First-principles data

The 197Au Mössbauer spectrum of RbNa$_2$Au$_3$As$_2$ (space group R$\bar{3}$m) was studied in r2SCAN+rVV10, where its quadrupole splitting (QS) at the Au site equals -4.00 mm/s, its principal component of the electric field gradient at the gold site equals -37.6 ×10²¹ V/m² and its Au quadrupolar asymmetry parameter η$_Q$ equals 0.12.
The 197Au Mössbauer spectrum of gold difluoride (space group Cmce) was studied in r2SCAN+rVV10, where its quadrupole splitting (QS) at the Au site equals -0.86 mm/s, its principal component of the electric field gradient at the gold site equals -7.80 ×10²¹ V/m² and its Au quadrupolar asymmetry parameter η$_Q$ equals 0.45.
Within r2SCAN, the 197Au Mössbauer spectrum of Ca$_2$YAgAu$_2$In$_3$ (space group Amm2) is found to have a quadrupole splitting (QS) at the Au site of 3.49 mm/s, a principal component of the electric field gradient at the gold site of 32.8 ×10²¹ V/m² and an Au quadrupolar asymmetry parameter η$_Q$ of 0.15.
Within r2SCAN+rVV10, the 197Au Mössbauer spectrum of TlAuBr$_2$Cl$_2$ (space group C2/c) is found to have a quadrupole splitting (QS) at the Au site of -0.62 mm/s, a principal component of the electric field gradient at the gold site of -5.60 ×10²¹ V/m² and an Au quadrupolar asymmetry parameter η$_Q$ of 0.50.